Computed values

- CdC2O2N2H6I2 [P-1, triclinic], scheme: MBD-FI, parts: chains: HSE06+TS (on r²SCAN+rVV10's structures) TS-corrected HSE06 chain–chain binding energy E_bind 337 meV/Å